Simulation summary

[r2SCAN] Sn3CuNi2 [R-3c]: c33 = 175.3 GPa, c44 = 77.69 GPa, VRH Poisson's ratio = 0.314, v_L (polycrystal) = 4.593 km s⁻¹, transverse wave speed c_T in a polycrystalline solid = 2.390 km s⁻¹, θ_D^el = 307.1 K
[PBEsol+SOC] LaCo2GeSb [No. 129], with the lattice vectors of LaAg2GeSb: N(E) within ~0.2 eV of E_F = 1.335 states/eV per atom, maximum site-projected spin moment = 1.646 μB, largest magnitude of the atomic orbital moment μ_L = 0.161 μB